Computed values

At the ωB97X-D3(BJ) level, the reaction InCl3(g) + Si2Cl6(g) → In(SiCl3)Cl2(g) + SiCl4(g) shows an In-Si distance (new bond, first product) of 2.52 Å, a Mayer bond order of the first product's new indium–silicon bond of 0.89, a charge on In in the first product from Hirshfeld population analysis of 0.52 e, a newly formed Si–Cl bond distance in product 2 of 2.02 Å, a MBO(Si–Cl) for the new bond in the second product of 1.25 and a Hirshfeld atomic charge of Si in the second reaction product of 0.34 e.